Computed values

With HSE06, we obtain for the N_O centre near the interface of Al₂O₃-capped Al₀.₂₅Ga₀.₇₅N(0001) (z = 0.7 Å into the a-Al₂O₃ from interface 1, Al₀.₂₅Ga₀.₇₅N Ga face (0001) against amorphous Al₂O₃, coordinated by 2 Al and 1 Ga) (remark: one site in one model; the glass itself may hold the carrier; a lower electronic state wasn't relaxed; this method missed its lab check; includes rebonding) a vertical level above valence band of Al0.25Ga0.75N (charge +3 to +2) of 1.66 eV, a relaxation energy after the vertical transition (charge +3 to +2) of 1.37 eV and a mass-weighted displacement ΔQ between the charge states (+3/+2) of 5.9 amu^½ Å.